Calculated properties

BaPdGaGe₂ in I4mm; DFT (r2SCAN); magnetic moment per atom: 0.0 μB/atom
Co5Al3O12 in Pc; r2SCAN+U; average volume per atom: 9 A^3/atom